Computed values

Crystal & Symmetry & Method & Remark & E_f [eV atom⁻¹] \\
\hline
Hf2NbSnS8 & P2/m & BEEF-vdW & - & -1.15 \\
Sc2Au2Ag3 & C2/m & PBEsol & - & -0.46 \\
NbRu4Al3 & I41/amd & HSE06 & doubtful: it includes the strain energy of another functional's geometry & -0.89 \\
Sc5AlN6 & P4/mmm & PET-OMat-S+D3(BJ) (machine-learned potential) & - & -1.95 \\
SnIn2Se2Te2 & Imm2 & PBEsol & - & -0.26 \\
HfSn2S6 & C2/m & vdW-DF-cx & doubtful: it includes the strain energy of another functional's geometry & -1.01 \\
ZrInAl2 & P4/mmm & HSE06 & - & -0.38 \\
Sr2GeO2S2 & C2/m & r2SCAN & - & -2.08 \\
TaNi6Ga & P4/mmm & PET-OMat-S (machine-learned potential) & - & -0.36 \\
Al2B3N3P2 & R3m & rev-vdW-DF2 & - & -0.48 \\
Li4FeP2 & Immm & r2SCAN & - & -0.35 \\
KAl6 & Pm-3m & LDA & - & 0.38 \\